With transition-state theory on HSE06-D3(BJ)//r2SCAN+rVV10, we obtain for pentakis(dimethylamido)tantalum adsorbed on a full inhibitor layer of bis(dimethylamino)dimethylsilane (bound by SiMe2(NMe2)2 + H* → SiC4H12N* + C2H7N; 2.1 per nm²), less one molecule per cell, on a-SiO2 slab with 4.1 surface OH per nm² (1.45 nm² cell) (remark: not checked against measurements; one patch of a glass that a learned potential made; the reference layer relaxed to a lower form; the slab has a lower form; with estimated vibrations) a Arrhenius activation energy of molecular desorption (250 °C) of 0.85 eV, a log10 of the rate constant of molecular desorption in s⁻¹ (150 °C) of 9.5, a log10 of the rate constant of molecular desorption in s⁻¹ (250 °C) of 11.4 and a log10 of the rate constant of molecular desorption in s⁻¹ (350 °C) of 12.7.